crystal, symmetry, case, method, remark, result, experiment
BiLi5S4, P2/m, "temperature: 900, bands: hse06, carriers: electrons, doping: 19", "AMSET without the carriers' screening of phonons (r²SCAN's bands fitted to HSE06's, with spin-orbit coupling)", -, "electron mobility at 900 K (AMSET) 2 cm²/(V s); AMSET electron mobility along the second-best axis at 900 K 1 cm²/(V s); polar optical phonon (POP) fraction of intrinsic electron scattering at 900 K 88 %; 1/τ_POP (electrons, pure crystal, 900 K) 948.7 per ps; electron drift mobility μ computed using AMSET at a carrier density of 10¹⁹ cm⁻³ and 900 K 2 cm²/(V s); electrical conductivity at an electron concentration of 10¹⁹ cm⁻³ and 900 K (AMSET) 2 S/cm", -
Hf3Sn, P63/mmc, -, DFT (r2SCAN), -, vF (rms) 3.46 10⁵ m/s, -
GaKSb4 (203), Pnma, -, r²SCAN+rVV10, may be polar, specific surface energy 0.58 J m⁻², -
GaGd2SbO7, Imma, -, DFT (r2SCAN), -, theoretical band gap 3.22 eV, -
Sb2Se, P-3m1, -, r²SCAN+D4, "only rough, in a semimetal", ratio of the second-largest to the largest principal plasma energy 1, -
KZnSb, P63/mmc, -, hybrid DFT (HSE06), -, theoretical minimum direct band gap 1.42 eV, -
Sn3ZnZr5 (11-20), P6_3/mcm, -, DFT (r2SCAN), -, specific surface energy 1.67 J m⁻², -
epsilon-silver vanadium oxide, -, -, DFT (r2SCAN), -, "κL along the highest-κ direction at 300 K (r2SCAN, BTE) 3.14 W/m-K", -
Mn4LuCaSi4 (001), P4/mmm, -, DFT (r2SCAN), -, WF 2.60 eV, -
TiY2N3, P-3m1, -, DFT (r2SCAN), -, D_calc 5.85 g/cm3; decomposition energy (negative if stable) 120 meV atom⁻¹; atomisation energy per atom 6.38 eV atom⁻¹; density of states at the Fermi level 0.25 per eV per atom, -
Rb2S3, Cmc21, -, r²SCAN+rVV10, -, D_calc 3.01 g/cm3; decomposition energy (negative if stable) -43 meV atom⁻¹; atomisation energy per atom 3.15 eV atom⁻¹, density = 2.68 g/cm³
CdSnBi2, I-42d, -, r²SCAN+rVV10, -, B0 36 GPa, -
Sc4Bi3Se, Cmmm, -, "the Boltzmann equation for a metal (on r²SCAN's electron-phonon coupling, with PBEsol's spin-orbit correction)", -, "electron MFP at 300 K (r²SCAN, incl. SOC correction if any) 7.4 nm; resistivity due to phonon scattering at 300 K, calculated with the r2SCAN functional and any correction for spin-orbit interaction 35.56 μΩ cm; electrical resistivity of a square nanowire 8 nm wide at 300 K (r2SCAN, with any SOC correction) 51.5 μΩ cm; Drude momentum relaxation time of electrons at 300 K in r2SCAN, with any spin-orbit coupling correction included 13.6 fs; ratio of the resistivity along the least conductive direction to that along the most conductive 1.13; ρph(300 K) along the most conductive axis 33.51 μΩ cm", -
AlInLi2Se4, I-4, -, r²SCAN+rVV10, -, V/N 24.4 Å³ per atom, -
RhAgK2I6, P-3m1, -, hybrid DFT (HSE06), -, theoretical minimum direct band gap 1.76 eV; theoretical electronic band gap Eg with SOC included 1.57 eV, -
fcc yttrium (100), Fm-3m, -, DFT (r2SCAN), -, WF 2.69 eV, "Y (hcp, P63/mmc): work function = 3.1 eV (polycrystal)"
half-Heusler TiPdSn, F-43m, -, "strained cells' levels (r²SCAN, without spin-orbit coupling)", -, deformation potential constant for holes 0.8 eV, -
L10 manganese aluminum (101), -, -, DFT (r2SCAN), -, WF 4.66 eV, -
Sc2SiSe, I41/amd, (001) surface, DFT (r2SCAN), -, WF 4.15 eV, -
Ho5Ni2Te2, Cmcm, no spin, hybrid DFT (HSE06), -, D_calc 8.54 g/cm3, -
pyrochlore terbium stannate, -, -, DFT (r2SCAN), -, B0 189 GPa, -
NbCuO3 (111), C2/m, -, r²SCAN+U, perhaps lowered by a distortion, specific surface energy 0.63 J m⁻², -
C-type yttrium oxide, -, -, "MPB, on r²SCAN with the gap of HSE06", -, shortest wavelength with anomalous dispersion in a waveguide 591 nm, -
Sc3TaRu4, I4/mmm, -, "the Boltzmann equation for a metal (on r²SCAN's electron-phonon coupling, with PBEsol's spin-orbit correction)", -, "electron MFP at 300 K (r²SCAN, incl. SOC correction if any) 24.0 nm; resistivity due to phonon scattering at 300 K, calculated with the r2SCAN functional and any correction for spin-orbit interaction 5.29 μΩ cm; electrical resistivity of a square nanowire 8 nm wide at 300 K (r2SCAN, with any SOC correction) 18.2 μΩ cm; Drude momentum relaxation time of electrons at 300 K in r2SCAN, with any spin-orbit coupling correction included 28.8 fs; ratio of the resistivity along the least conductive direction to that along the most conductive 1.10; ρph(300 K) along the most conductive axis 5.12 μΩ cm", -
Al3Ag5 (001), Amm2, -, DFT (r2SCAN), -, specific surface energy 0.76 J m⁻², -
Hf7Ba2O16, R-3, -, "r²SCAN, at 300 K with vibrations", -, vibrationally corrected r²SCAN volume at 300 K 13.06 Å³ per atom, -
NbTl3Se4, I-43m, -, HSE06 with independent particles, -, electronic contribution to the relative permittivity from HSE06 bands at the independent-particle level 7.84; absorption coefficient α at λ = 193 nm from the HSE06 band structure 140.94 per μm, -
Pd4TiSc3, P4/mmm, -, DFT (r2SCAN), -, D_calc 7.26 g/cm3; decomposition energy (negative if stable) 39 meV atom⁻¹; atomisation energy per atom 4.93 eV atom⁻¹; density of states at the Fermi level 0.73 per eV per atom, -
ZnY4S3, I4/mmm, -, linear response in r²SCAN, -, electron-phonon coupling constant λ 0.18, -
Li3OCl (lithium oxychloride), Pm-3m, -, DFT (r2SCAN), -, shear modulus 44 GPa; elastic modulus (E) 104 GPa, -
Fe3Ge2, R-3m, -, DFT (r2SCAN), -, largest local moment 2.46 μ_B; spontaneous magnetization 0.00 T; abs(P(EF)) 0.00 %; energy gain of the FM state over the most stable alternative spin configuration -7 meV per magnetic atom, "Fe1.5Ge (alloy, Ni2In type, P63/mmc): saturation moment per atom = 0.84 μB"
Be2Si2As3P, C2, -, an optimally tuned hybrid with spin-orbit coupling, -, theoretical band gap 1.67 eV, -